Pb3Zr2Se7 [I4/mmm], on the lattice of Pb3Zr2Te7
functional: PBE
calculated energy band gap: 0.2 eV

Mg₄SSe₃ [R3m]
functional: PET-OMat-S (machine-learned potential)
volume: 26 Å3/atom

AlBNAs [P-6m2], at 3 GPa
functional: LDA
calculated energy band gap: 0.0 eV

NbO₆TaV [C2/m]
functional: PBEsol
⟨d_NN⟩ (V site, 6-fold coordination): 2.006 Å

wurtzite GeSi
functional: r2SCAN
isotropic shear modulus μ (Hill approximation): 63.33 GPa
E_Hill: 152.6 GPa
energy difference ΔE with respect to the Pm phase: 5.36 meV atom⁻¹
Poisson's ratio (Voigt–Reuss–Hill average): 0.205
H_V (empirical estimate): 9.563 GPa

GePdRu₃Si₃ [Pm]
functional: SevenNet-l3i5 (machine-learned potential)
volume: 14 Å3/atom

HfZr2NbO8 [Pmm2], +1% biaxial strain in the (001) plane
functional: MACE-MPA-0 (machine-learned potential)
strain energy: 3.784 meV atom⁻¹
avg. in-plane stress (+ = tension): 5.250 GPa

Ge₂NiTi [Pmn2₁], under uniaxial strain of -1.5% in the [100] direction
functional: PBEsol
a-axis length: 3.814 Å
b lattice parameter: 5.832 Å
length of lattice vector c: 5.140 Å
mass per unit volume: 7.315 g/cc
mean nearest-neighbor separation: 2.433 Å
min. Ti–1NN distance: 2.553 Å

CdHgSTe [P3m1], under uniaxial strain of -0.5% in the [0001] direction
functional: PBE
lowest zone-center optical phonon frequency (negative if imaginary): 22.82 cm⁻¹

zinc-blende ZnS [F-43m]
functional: PBE
bulk elastic modulus: 70 GPa
experiment: bulk modulus = 77.6 GPa (zincblende)

Se₄SnZr [P3̄m1]
functional: HSE06
calculated min. direct gap: 1.686 eV

MgO₂Pb, isolated sheet, +4% in-plane biaxial strain
functional: GLLB-SC
calculated min. direct gap: 3.764 eV